InGaZnO₄ (amorphous, low density, 5.24 g/cm³), O atom (bonded to 1 In and 3 Zn; 3.43 Å from the defect) at an O vacancy (charge 0; the missing O was bonded to 2 In and 2 Zn; nearest metals In at 1.5 Å, Zn at 2.3 Å, In at 2.3 Å, Zn at 3.3 Å and Ga at 3.4 Å) / DFT-r2SCAN (remark: not checked against measurements; a learned potential made the glass; with the core hole its sign may differ) / initial-state O 1s binding-energy shift (relative to its element's mean in the defect-free film) -0.08 eV / initial-state O 1s binding-energy shift (relative to the same atom without the defect) -0.05 eV